Calculated properties

We ran DFT-PBEsol on GaAl2N3 (P63mc) (+1% biaxial strain in the (0001) plane) (remark: without LO-TO splitting) and found that its highest zone-center phonon is 828 cm-1.